First-principles data

Within r2SCAN+SOC, orthorhombic InY2Ge in Amm2, #38 is found to have a V/N of 25.4 A^3/atom. tetragonal AgPtMn in I4mm, #107 was studied in DFT (LDA), where its V/N equals 14.7 A^3/atom.